Calculated properties

Ca on Ga's site with added H near the interface of Si3N4 on the polar faces of GaN, 3.0 Å into the GaN from interface 1, the Ga face, (0001), of GaN against Si3N4 by DFT-HSE06 (remark: one site in one model; shallow levels aren't counted; its depth differs with its charge) -> stable charge state across the GaN band gap 0.00 e